Simulation summary

[r²SCAN with HSE06's shift] a-AlZrHfOx (Al:Zr:Hf = 40:38:22) (remark: a learned potential made the glass): calculated Tauc gap energy E_T = 5.38 eV, refractive index at 633 nm = 1.985
[r²SCAN+rVV10] amorphous Ge28Sb26Si14Te32 (remark: a learned potential made the glass): density (d) = 5.324 g/cc, Young's modulus = 34.8 GPa, average CN = 3.15, energy of formation = 0.0970 eV per atom